formula & symmetry & system & functional & remark & result \\
\hline
amorphous HfO$_{2}$ film surface with an areal OH density of 6.7/nm² & - & tetrakis(dimethylamido)hafnium adsorbed on a full inhibitor layer of ethanethiol (bound by EtSH + OH* → C2H5S* + H2O; 3.3 per nm²), surface cell area 1.19 nm², p = 10 Pa & transition-state theory on HSE06-D3(BJ)//r²SCAN+rVV10 & not checked against measurements; one patch of a glass that a learned potential made; with estimated vibrations & log10 of the equilibrium fractional coverage of the molecular (non-dissociated) precursor state at 250 °C, ignoring its reactions -13.6 \\
proton dissociation step [TiO(H$_{3}$PO$_{4}$)(H$_{2}$O)$_{4}$]^2+ <=> [TiO(H$_{2}$PO$_{4}$)(H$_{2}$O)$_{4}$]^+ + H^+ in water & - & ligand, in any protonation state: phosphate & PBE0-D3(BJ)/SMD//B3LYP-D4 with no outer waters and a literature proton hydration energy & the same calculation in ωB97M-V/SMD missed its lab check; the method's mean absolute error on like measurements is 4.1 log units & pK_a at 25 °C -5.5 \\
gas-phase ion-pair formation e⁻ + AlH2(OMe) → AlH2⁺ + OCH3⁻ + e⁻ & - & - & B2GP-PLYP-D3(BJ)//ωB97X-D3(BJ) & not checked against measurements & thermochemical onset at 0 K 10.52 eV \\
amorphous InGaZnO4 of low density (5.24 g/cm³) & - & O atom (bonded to 3 Ga; 3.61 Å from the defect) at interstitial H (charge -1; as a hydroxyl; nearest metals In at 2.6 Å, Zn at 2.6 Å, Ga at 3.0 Å, Ga at 3.0 Å and Ga at 3.1 Å) & r²SCAN & such values missed their lab check; a learned potential made the glass; metals trap two of the electrons, and in HSE06 such forms are almost never as stable as charge +1 & C_Q (e²qQ/h) of ¹⁷O 5.94 MHz; EFG asymmetry parameter η 0.28 \\
bare Ru(0001) & - & benzotriazole adsorbed, 1.01 nm² cell & transition-state theory on optB88-vdW//r²SCAN+rVV10 & not checked against measurements & activation energy for molecular desorption from the Arrhenius equation at 250 °C 2.49 eV; log10 of the molecular desorption rate constant in s⁻¹ at 150 °C -10.3; log10 of the molecular desorption rate constant in s⁻¹ at 250 °C -4.6; log10 of the molecular desorption rate constant in s⁻¹ at 350 °C -0.8; log10 of the molecular desorption rate constant in s⁻¹ at 450 °C 2.0 \\
S–Ti pair (neutral atoms, isolated) & - & lowest-energy electronic state found & scalar-relativistic r²SCAN & - & highest occupied molecular orbital energy at a separation of 1 Å -3.28 eV; highest occupied molecular orbital energy at a separation of 1.1 Å -2.95 eV; highest occupied molecular orbital energy at a separation of 1.2 Å -3.05 eV; highest occupied molecular orbital energy at a separation of 1.3 Å -3.36 eV; highest occupied molecular orbital energy at a separation of 1.4 Å -3.32 eV; highest occupied molecular orbital energy at a separation of 1.5 Å -3.42 eV \\
Au$_{2}$Ga & Cmc2$_{1}$ & r2SCAN-optimized geometry with lattice parameters a < c < b & r²SCAN with spin–orbit coupling + Boltzmann transport with a constant mean free path & the same calculation in r2SCAN missed its lab check & ordinary low-field Hall coefficient R$_{H}$ for B ∥ a at 295 K (negative for electrons) -3.31 ×10⁻¹⁰ m³/C; normal Hall coefficient at 295 K (low field along b, negative for n-type conduction) 3.15 ×10⁻¹⁰ m³/C; low-field ordinary R$_{H}$ (295 K, H ∥ c) 8.10 ×10⁻¹⁰ m³/C; 295 K ordinary Hall coeff. (low field, avg. over directions, − for electrons, + for holes) 2.65 ×10⁻¹⁰ m³/C \\
pristine W(110) & - & bis(cyclopentadienyl)dihydridomolybdenum adsorbed, surface cell area 1.13 nm², p = 10 Pa & transition-state theory on optB88-vdW//r²SCAN+rVV10 & not checked against measurements; the adsorbed molecule has a nearly broken bond & log10 of the equilibrium fractional coverage of the molecular (non-dissociated) precursor state at 250 °C, ignoring its reactions 0.0 \\
the gas-phase reaction GeH3 → GeH2 + H & - & - & ωB97M-V//PBE0-D3(BJ) & - & bond dissociation enthalpy at 298 K 237.7 kJ mol⁻¹; Gibbs free energy of reaction at 298 K and 1 bar 206 kJ mol⁻¹; Gibbs free energy of reaction at 500 K and 1 bar 184 kJ mol⁻¹; Gibbs free energy of reaction at 700 K and 1 bar 162 kJ mol⁻¹ \\
1T-SnS$_{2}$-monolayer-supported Pt3 cluster & - & lowest energy found, reactions with the surface allowed & r²SCAN+rVV10 & it reacts with the surface, and a lower structure may well be missing & r$_{min}$(Pt-Pt) within the cluster 2.63 Å; shortest distance to a surface S atom 2.39 Å; Σq_Bader over the cluster atoms 0.02 e; cluster-projected net spin moment, Hirshfeld scheme 0.0 μB; adhesion energy of the cluster to the support, without cluster relaxation energy (positive = attractive) 10.08 eV \\
an isolated pair of neutral Ti and Mo atoms & - & lowest electronic state found, relative to the separate atoms & scalar-relativistic Hartree-Fock & not checked against measurements & potential energy of interaction with the atoms 0.6 Å apart 903.4 eV; potential energy of interaction with the atoms 0.7 Å apart 532.5 eV; potential energy of interaction with the atoms 0.8 Å apart 307.8 eV; potential energy of interaction with the atoms 0.9 Å apart 182.2 eV; potential energy of interaction with the atoms 1 Å apart 110.7 eV; potential energy of interaction with the atoms 1.1 Å apart 68.94 eV \\
rutile-phase TiO$_{2}$ with 1 substitutional Zr on the Ti sublattice per 8-formula-unit supercell & - & (110)-oriented film, in-plane lattice parameters fixed to those of IrO$_{2}$, space group P1 & HSE06 on r²SCAN+rVV10 geometries & not checked against measurements; for one orientation of the dopants & calculated bandgap 3.63 eV \\
[Cu(C$_{2}$H$_{4}$NO$_{2}$)(H$_{2}$O)$_{3}$]⁺ dissolved in water & - & square pyramidal, doublet, ligand bound by 1 O on N and 1 carbonyl O, protonated at amide N; ligand, in any protonation state: acetohydroxamate & B3LYP-D4/C-PCM with 12 explicit outer waters & - & mean bond length from Cu to the ligand's O on N 1.960 Å; mean bond length from Cu to the ligand's carbonyl O 1.988 Å; average Cu–O distance to the coordinated water molecules 2.102 Å; count of donated hydrogen bonds to outer-sphere water 7; number of H-bonds accepted from outer-shell waters 3 \\
diamond (carbon) & - & substitutional fluorine atom, q = +2, 1 unpaired spin, without phonon-carrier scattering & r²SCAN + T-matrix and Boltzmann transport & this method missed its lab check on dopants that give free carriers; leaves out scattering by the defect's spin or reorientation; rough, as it's largely extrapolated to long waves & κ$_{L}$ at 300 K with 1 × 10²¹ defects/cm³ 219 W/(m K) \\
amorphous In-Ga-Zn oxide (In:Ga:Zn = 4:1:1) & - & In atom (bonded to 6 O; 3.32 Å from the defect) at an O vacancy (charge +2; the missing O was bonded to 3 In and 1 Ga; nearest metals Ga at 2.1 Å, In at 2.5 Å, In at 2.5 Å, In at 2.6 Å and Zn at 2.8 Å) & HSE06 on r²SCAN geometries & such values missed their lab check, which had only other elements; a learned potential made the glass & ¹¹⁵In quadrupole coupling C_Q (eQV_zz/h) -252 MHz \\
perovskite NaTaO3 & - & (001) film at 0% biaxial strain, space group Pnma, pseudocubic axes a ≤ b, single domain at 0 K and fixed strain & LDA & the same calculation in r2SCAN+rVV10 missed its lab check; the soft mode is very sensitive to the pseudopotentials & average static dielectric constant 110; static out-of-plane permittivity 108; total (electronic + ionic) dielectric constant along a 110; static κ along the b axis 111; zero-frequency relative permittivity for E ∥ c 108 \\
gas-phase reaction tmeda → 2 CH3N(CH2)CH3 & - & tmeda: tetramethylethylenediamine & a collision-limit estimate on CCSD(T)//PBE0-D3(BJ) with Lindemann falloff & not checked against measurements & log k upper limit (base 10, k in s⁻¹) at 300 °C and 100 Pa N$_{2}$ -6.5 \\
Si DB backed by three Si atoms near the Si(001)/SiO$_{2}$ interface & - & 0.7 Å into the Si from interface 2, total charge +1, reaction: Si-H + H on an anion → bare Si + H2 & HISS & one path at one site in one model; an end point may not be fully relaxed; the reactants have a lower arrangement; the same calculation in HSE06 missed its lab check & E$_{rel}$ of the initial state (ref. neutral DB alone, H$_{2}$(g) and one hole at the Si VB edge) -0.17 eV \\
ring opening of cyclic C6* to a C6* chain on the Al-terminated Al$_{3}$Ti(110) surface & - & chain-C6: a chain of bare carbon atoms, ring-C6: a ring of bare carbon atoms & harmonic transition-state theory on optB88-vdW//rev-vdW-DF2 & the same calculation in rev-vdW-DF2 missed its lab check on barriers; the surface itself rearranges & log10 of the forward rate constant in s⁻¹ at 200 °C 3.0; log10 of the forward rate constant in s⁻¹ at 300 °C 4.9; log10 of the forward rate constant in s⁻¹ at 400 °C 6.2; log10(k$_{rev}$/s⁻¹) at 300 °C -0.1 \\
wurtzite GaN with Sc on 25% of the cation sites & - & (0001) film at -3% biaxial strain, one quasi-random Ga36Sc12N48 cell & GGA-PBEsol & not checked against measurements & static dielectric tensor component ε$_{11}$ = ε$_{22}$ at constant strain (3 ∥ c) 10.50; static dielectric tensor component ε$_{33}$ at fixed strain 11.97 \\
cobalt substituted for titanium at the (011) twin boundary in C54-structured TiSi$_{2}$ & - & substituting on the most open Ti site, one solute atom per 1.13 nm², with a the shortest axis and c the longest & r²SCAN & not checked against measurements & solute segregation energy, referenced to a substitutional site in bulk TiSi$_{2}$ (negative values favour segregation) 0.05 eV \\
gaseous RuHF2 & - & - & PBE0-D3(BJ) & - & electric dipole moment 0.56 D; HOMO eigenvalue -8.23 eV; calculated ΔE$_{HOMO}$-LUMO 4.41 eV; ZPE correction to the electronic energy 26.6 kJ mol⁻¹; standard molar entropy at 298 K 295 J/(mol K); ω of the strongest IR band (harmonic) 701 cm^-1 \\
gaseous Mo(NtBu)(OH) & - & name: (tert-butylimido)(hydroxo)molybdenum & ωB97M-V//ωB97X-D3(BJ) & - & Mo 5s character of the orbital vacated on vertical ionization 49 %; Mo 4d character of the orbital vacated on vertical ionization 39 %; N 2p character of the orbital vacated on vertical ionization 5 %; hole-orbital weight outside the occupied free-atom shells (vertical ionization) 4 %; RMS radius of the orbital vacated by vertical ionization 1.7 Å \\
amorphous Al2O3 with 7.2 OH per nm² & - & reaction O-H* + MoO2Br2 → O-MoO2Br* + HBr at a full inhibitor layer of aniline (bound by aniline + OH* → C6H6N* + H2O; 4.5 per nm²), less one molecule per cell,, 1.11 nm² cell & r²SCAN+rVV10 & not checked against measurements; from a constrained structure, not a true saddle; one patch of a glass that a learned potential made; the products lie above the transition state; the slab has a lower form & saddle-point energy relative to the isolated reactants 0.42 eV; inhibitor-induced shift in transition-state energy (inhibited minus uninhibited surface, each at its best site) 1.45 eV \\
gas-phase dissociative electron attachment e⁻ + 1,3-C4F6 → CF2CFCCF2⁻ + F & - & parent molecule: hexafluoro-1,3-butadiene & ωB97M-V//ωB97X-D3(BJ) & not checked against measurements & thermochemical onset at 0 K 2.31 eV \\
OH/H$_{2}$O-terminated AlN(0001) (3:1 ratio, all topmost Al sites occupied) & - & etch step *Al + *OH + HF(g) + H2O(g) → *Al-F + H2O(g) + H2O(g) (HF turning OH into H2O, with H2O as the proton's relay), computational cell spanning 1.00 nm² in the surface plane & r²SCAN+rVV10 & one edge is a state of the slab's back; other bonds change too; the polar slab has an unscreened field; the surface is metastable, as it has a lower form & vacuum-aligned highest occupied level of the product slab, free of gaseous products -7.01 eV; E$_{LUMO}$ of the reacted slab (E$_{vac}$ = 0, any gas product removed) -3.61 eV \\
tetragonal (P42/nmc) ZrO2 with Sn on 3.12% of the cation sites and uncompensated vacancies on 1.56% of the O sites & - & stress-free, one quasi-random Zr31SnO63 cell & r²SCAN & not checked against measurements & calculated bandgap (counting any defect levels) 3.21 eV \\
wurtzite Al$_{0.75}$Sc$_{0.25}$N containing 8.33 at.% lanthanum relative to total cations & - & zero external stress, random alloy modelled by one Al$_{32}$Sc$_{12}$La$_{4}$N$_{48}$ SQS, no domain walls & GGA-PBEsol & the same calculation in r2SCAN+rVV10 missed its lab check & d33 20.1 pm/V; d31 -7.7 pm/V; d15 -5.8 pm/V; substrate-clamped piezoelectric response d33,f along c 11.58 pm/V \\
gas-phase DI channel e⁻ + VI$_{2}$ → 2e⁻ + VI⁺ + I & - & - & ωB97M-V//ωB97X-D3(BJ) & not checked against measurements; includes a large, rough spin-orbit shift & thermochemical onset at 0 K 10.47 eV \\
cubic boron arsenide & - & iron-for-boron substitution, zero net charge, N↑ − N↓ = 1 & PBEsol (partly with r²SCAN force constants) + T-matrix and Boltzmann transport & the same calculation in r2SCAN missed its lab check; leaves out scattering by the defect's spin or reorientation; rough, as it's largely extrapolated to long waves; rough, as its spin state depends on the k-points & κ$_{L}$ at 300 K with 1 × 10²¹ defects/cm³ 15.2 W/(m K) \\
YCoGa5 & P4/mmm & r2SCAN structure & HSE06 + Boltzmann transport with a constant mean free path & not checked against measurements & transverse ordinary magnetoresistance Δρ/ρ$_{0}$ (three-axis mean, B × mean free path = 100 T·nm) 1.6 %; transverse ordinary magnetoresistance Δρ/ρ$_{0}$ (three-axis mean, B × mean free path = 1000 T·nm) 43 %; longitudinal orbital MR ratio [ρ(B) − ρ(0)]/ρ(0) at Bℓ = 100 T nm, three-axis mean 0.43 %; longitudinal orbital MR ratio [ρ(B) − ρ(0)]/ρ(0) at Bℓ = 1000 T nm, three-axis mean 9.8 % \\
hydroxylated monoclinic ZrO$_{2}$ ($\bar{1}$11) surface with a bridging OH density of 4.5 nm⁻² & - & reaction MoCl5 → MoCl4* + Cl* at a full inhibitor layer of butanethiol (bound by BuSH + OH* → C4H9S* + H2O; 3.0 per nm²), less one molecule per cell,, cell footprint 1.33 nm² & HSE06-D3(BJ)//r²SCAN+rVV10 & not checked against measurements & reaction energy to the adsorbed products, relative to the separated reactants -2.55 eV \\